formula, space group, system, method, remark, result
NiAs-type BaO, -, -, AM05, -, minimum optical phonon frequency ω_min at the Γ point (imaginary modes negative) 83.09 cm-1
Mg4SSeTe2, R3m, -, PET-OMat-S (machine-learned potential), -, minimum optical phonon frequency ω_min at the Γ point (imaginary modes negative) 30.88 cm-1
YRh2Sn, I4/mmm, -, GGA-PBEsol, -, minimum optical phonon frequency ω_min at the Γ point (imaginary modes negative) 124.8 cm-1; phonon contribution to the basal-plane electrical resistivity at 300 K 42.34 uOhm cm; phonon-limited resistivity along the c axis at 300 K 6.657 uOhm cm; electron-phonon mass enhancement parameter λ 0.230; electron mean free path at 300 K 11.35 nm
ZnInGaSe3Te, P1, -, r²SCAN, -, minimum optical phonon frequency ω_min at the Γ point (imaginary modes negative) 64.53 cm-1; average high-frequency dielectric constant 7.164; mean long-wavelength refractive index 2.677
MgTlAsCl6, P312, using the MgTlSbCl6 cell parameters, rVV10+SOC, doubtful: it relaxed to a cell whose proportions differ from the given one's by over 8%, minimum optical phonon frequency ω_min at the Γ point (imaginary modes negative) 34.16 cm-1
B2NP, I-42d, -, GFN1-xTB (tight binding), -, minimum optical phonon frequency ω_min at the Γ point (imaginary modes negative) 377.9 cm-1
CsLiO2Cl, Cm, -, r²SCAN, -, minimum optical phonon frequency ω_min at the Γ point (imaginary modes negative) 51.22 cm-1
HgZn3Se2Te2, R3m, uniaxial strain ε = +2% along [1-100], r²SCAN, -, minimum optical phonon frequency ω_min at the Γ point (imaginary modes negative) 19.53 cm-1
intermetallic Au2ZnGa2, P-3m1, -, HSE12s, -, minimum optical phonon frequency ω_min at the Γ point (imaginary modes negative) 50.71 cm-1
InScCu2O2Te2, P4mm, -, r²SCAN, -, minimum optical phonon frequency ω_min at the Γ point (imaginary modes negative) 12.87 cm-1
intermetallic TiNb5, Cmmm, at 2.5 GPa, GGA-PBEsol, -, minimum optical phonon frequency ω_min at the Γ point (imaginary modes negative) 113.0 cm-1
half-Heusler CuMgBi, -, -, r²SCAN, -, minimum optical phonon frequency ω_min at the Γ point (imaginary modes negative) 143.1 cm-1
tantalum molybdenum nitride TaMoN, P4/nmm, -, SevenNet-0 (machine-learned potential), -, minimum optical phonon frequency ω_min at the Γ point (imaginary modes negative) 83.90 cm-1
intermetallic V4Ni, C2/m, -3% (001) biaxial strain, PET-OMat-S (machine-learned potential), -, minimum optical phonon frequency ω_min at the Γ point (imaginary modes negative) 136.9 cm-1
lead cadmium zinc selenide PbCd2ZnSe4, Pm, +2.4% (001) biaxial strain, SevenNet-0 (machine-learned potential), -, minimum optical phonon frequency ω_min at the Γ point (imaginary modes negative) 21.17 cm-1
CsGeSbI6, P312, at 4 GPa, GGA-PBEsol, -, minimum optical phonon frequency ω_min at the Γ point (imaginary modes negative) -32.85 cm-1